the reaction Rh(acac)(CO)2* → Rh(acac)(CO)* + CO* on Rh(111) precovered with 5.1 C2H5 per nm², 1.57 nm² cell, acac: acetylacetonate; harmonic transition-state theory on optB88-vdW//rev-vdW-DF2 (remark: the same calculation in rev-vdW-DF2 missed its lab check on clean surfaces' barriers; may be too fast, as any rise to the separated fragments isn't counted); log₁₀ of the forward rate constant k_f (s⁻¹) at 200 °C: 10.1; log₁₀ of the forward rate constant k_f (s⁻¹) at 300 °C: 10.6; log₁₀ of the forward rate constant k_f (s⁻¹) at 400 °C: 11.0; log10 of the reactive sticking coefficient at 300 °C, neglecting site blocking by the layer: 0.0
elementary step CH3CH(CH3)CH3* → CH3CH(CH2)CH3* + H* on the Al/Cu-terminated θ-CuAl2(101) surface; harmonic transition-state theory on rev-vdW-DF2 (remark: this method missed its lab check on barriers); log₁₀ of the forward rate constant k_f (s⁻¹) at 200 °C: -3.6; log₁₀ of the forward rate constant k_f (s⁻¹) at 300 °C: -0.8; log₁₀ of the forward rate constant k_f (s⁻¹) at 400 °C: 1.1; base-10 logarithm of the per-site reverse rate constant in s⁻¹ at 300 °C and unit coverages: 1.1; log10 γ at 300 °C, γ = reaction probability per gas-surface collision: -13.2